Simulation summary

| Crystal | Symmetry | Functional | Volume [Å³ per atom] |
|---|---|---|---|
| GaAlN₂ | R3̄m, rhombohedral | PET-OMat-S+D3(BJ) (machine-learned potential) | 8.8 |
| Nb₂AsP | Imm2, orthorhombic | PET-OMat-S (machine-learned potential) | 17.0 |